First-principles data

## CsLuCl2Br2 [R3m, rhombohedral], at 0.5 GPa
r2SCAN+rVV10 results
orientationally averaged effective hole mass (harmonic average): 2.213 mₑ

## CHN [I4mm, tetragonal], at 4 GPa
optB88-vdW results
remark: without LO-TO splitting
highest optical phonon frequency at Γ: 3142 1/cm

## Ca6NAsBi2 [Fm-3m]
r2SCAN results
calculated bandgap energy: 0.90 eV

## MgPd2Zn [Pm-3m, cubic]
MS0 results
remark: doubtful: it includes the strain energy of another functional's geometry
ΔE_f: -0.68 eV/atom